Simulation summary

| Compound | Symmetry | System | Method | Result |
|---|---|---|---|---|
| Cu4Ge2TeSSe4 | Cm, no. 8 | under biaxial strain of -1% in the (010) plane | hybrid DFT (HSE06) | computed minimum direct energy gap 0.962 eV; strain energy 1.541 meV/atom; average in-plane stress (tensile positive) -1.207 GPa |
| Na2ScBiSe2S2 | P2/m, no. 10 | - | LAK | threshold energy for strong absorption (10 per micrometer) 2.835 eV; reflectivity at 589 nm 24.70 %; optical constant n at 589 nm 2.976; absorption index k at 589 nm 0.000; optical constant n at 193 nm 0.998; absorption index k at 193 nm 2.011 |